Computed values

SrPt2SnSb in P21/m
functional: r²SCAN
states at the Fermi level per eV per atom of its element (Sr 4d): 0.35
states at the Fermi level per eV per atom of its element (Pt 5d): 0.29
states at the Fermi level per eV per atom of its element (Sn 5s): 0.051
states at the Fermi level per eV per atom of its element (Sn 5p): 0.33
states at the Fermi level per eV per atom of its element (Sb 5s): 0.042
states at the Fermi level per eV per atom of its element (Sb 5p): 0.46

NiRhIn2 in P4/mmm
functional: r²SCAN
states at the Fermi level per eV per atom of its element (Ni 3d): 0.59
states at the Fermi level per eV per atom of its element (Rh 4d): 0.73
states at the Fermi level per eV per atom of its element (In 5s): 0.040
states at the Fermi level per eV per atom of its element (In 5p): 0.23

tetragonal LaCu$_{2}$GaGe in No. 129
functional: r²SCAN
states at the Fermi level per eV per atom of its element (La 5d): 0.65
states at the Fermi level per eV per atom of its element (La 4f): 0.085
states at the Fermi level per eV per atom of its element (Cu 3d): 0.13
states at the Fermi level per eV per atom of its element (Ga 4s): 0.039
states at the Fermi level per eV per atom of its element (Ga 4p): 0.40
states at the Fermi level per eV per atom of its element (Ge 4s): 0.021

CaBi2Cu2O4Se2 in I4/mmm
functional: r2SCAN+rVV10
states at the Fermi level per eV per atom of its element (Ca 3d): 0.042
states at the Fermi level per eV per atom of its element (Bi 6s): 0.13
states at the Fermi level per eV per atom of its element (Bi 6p): 0.073
states at the Fermi level per eV per atom of its element (Cu 3d): 0.47
states at the Fermi level per eV per atom of its element (O 2p): 0.46
states at the Fermi level per eV per atom of its element (Se 4p): 0.85

cubic HfZrNiRh in No. 216
functional: r²SCAN
states at the Fermi level per eV per atom of its element (Hf 5d): 0.85
states at the Fermi level per eV per atom of its element (Zr 4d): 0.98
states at the Fermi level per eV per atom of its element (Ni 3d): 0.67
states at the Fermi level per eV per atom of its element (Rh 4d): 0.47

Ti5Rh4Cu in P4/mmm
functional: r²SCAN
states at the Fermi level per eV per atom of its element (Ti 3d): 1.15
states at the Fermi level per eV per atom of its element (Rh 4d): 0.76
states at the Fermi level per eV per atom of its element (Cu 3d): 0.092

cubic PrHg in No. 221
functional: r²SCAN
states at the Fermi level per eV per atom of its element (Pr 5d): 1.54
states at the Fermi level per eV per atom of its element (Hg 5d): 0.034

tetragonal Ca$_{5}$Au$_{3}$ in No. 140
functional: r²SCAN
states at the Fermi level per eV per atom of its element (Ca 3d): 0.47
states at the Fermi level per eV per atom of its element (Au 5d): 0.038

tetragonal YZr$_{2}$Pt$_{9}$ in No. 123
functional: r²SCAN
states at the Fermi level per eV per atom of its element (Y 4d): 0.059
states at the Fermi level per eV per atom of its element (Zr 4d): 0.087
states at the Fermi level per eV per atom of its element (Pt 5d): 0.32

monoclinic CoNiPd in No. 12
functional: r²SCAN
states at the Fermi level per eV per atom of its element (Co 3d): 0.99
states at the Fermi level per eV per atom of its element (Ni 3d): 0.71
states at the Fermi level per eV per atom of its element (Pd 4d): 0.31

hexagonal Ta$_{3}$AlB$_{8}$ in No. 191
functional: r²SCAN
states at the Fermi level per eV per atom of its element (Ta 5d): 0.63
states at the Fermi level per eV per atom of its element (Al 3p): 0.033
states at the Fermi level per eV per atom of its element (B 2p): 0.092

monoclinic Au$_{2}$InSn in No. 6
functional: r²SCAN
states at the Fermi level per eV per atom of its element (Au 5d): 0.075
states at the Fermi level per eV per atom of its element (In 5s): 0.11
states at the Fermi level per eV per atom of its element (In 5p): 0.31
states at the Fermi level per eV per atom of its element (Sn 5s): 0.084
states at the Fermi level per eV per atom of its element (Sn 5p): 0.48

orthorhombic Ca$_{6}$Pd$_{2}$Ga in No. 71
functional: r²SCAN
states at the Fermi level per eV per atom of its element (Ca 3d): 0.45
states at the Fermi level per eV per atom of its element (Pd 4d): 0.093
states at the Fermi level per eV per atom of its element (Ga 4s): 0.025
states at the Fermi level per eV per atom of its element (Ga 4p): 0.78

tetragonal ZrNb$_{2}$Al in No. 123
functional: r²SCAN
states at the Fermi level per eV per atom of its element (Zr 4d): 1.05
states at the Fermi level per eV per atom of its element (Nb 4d): 1.10
states at the Fermi level per eV per atom of its element (Al 3p): 0.37

tetragonal Ba$_{2}$PdGa$_{7}$ in No. 115
functional: r²SCAN
states at the Fermi level per eV per atom of its element (Ba 5d): 0.55
states at the Fermi level per eV per atom of its element (Pd 4d): 0.32
states at the Fermi level per eV per atom of its element (Ga 4s): 0.050
states at the Fermi level per eV per atom of its element (Ga 4p): 0.37

hexagonal Ti$_{6}$FeS$_{2}$ in No. 189
functional: r²SCAN
states at the Fermi level per eV per atom of its element (Ti 3d): 0.82
states at the Fermi level per eV per atom of its element (Fe 3d): 0.60
states at the Fermi level per eV per atom of its element (S 3p): 0.035